DFT results

Task: estimate the HSE06 on r2SCAN geometries result for an O atom (bonded to 1 Ga and 2 Zn; to 1 In, 1 Ga and 2 Zn without the defect; 3.16 Å from the defect) at an O vacancy (charge 0; the missing O was bonded to 1 In and 3 Zn; nearest metals Zn at 1.8 Å, In at 1.9 Å, Zn at 2.3 Å and Zn at 2.7 Å) in low-density amorphous InGaZnO4 (5.24 g/cm³) (remark: such values missed their lab check; a learned potential made the glass).
Answer: ¹⁷O quadrupole coupling constant (C_Q) 4.06 MHz